Calculated properties

formula & case & functional & remark & electron binding energy of occupied level 6, numbered downward from the highest with degenerate levels taken together [eV] & electron binding energy of occupied level 7, numbered downward from the highest with degenerate levels taken together [eV] & electron binding energy of occupied level 8, numbered downward from the highest with degenerate levels taken together [eV] \\
\hline
gaseous CHBr3 & name: tribromomethane & G0W0@ωB97X-D3(BJ)//ωB97X-D3(BJ) & not checked against measurements & 20.9 & 24.9 & 27.4 \\